formula  case  method  remark  transition-state energy relative to the gas-phase reactant [eV]
reaction Ti(CH3)Cl3* → TiCl3* + CH3* on Si-terminated C54-TiSi2(111) precovered with 8.8 CH3 per nm²  surface cell area 1.36 nm²  optB88-vdW//rev-vdW-DF2  the same calculation in rev-vdW-DF2 missed its lab check on clean surfaces' barriers; the surface itself rearranges; the layer rearranges into a higher form than its reference, and a lower one may exist; may include a further rebuilding of the surface; only an estimate, as no saddle converged  1.88
(CH3)2NNH2(ad) → CH3N(CH2)NH2(ad) + H(ad) on Cp/Mo(110) (Cp precoverage 2.3 × 10¹⁴ cm⁻²)  surface cell area 1.75 nm²  r2SCAN+rVV10//rev-vdW-DF2  the same calculation in rev-vdW-DF2 missed its lab check on clean surfaces' barriers; any barrier to entering the layer is left out  -0.88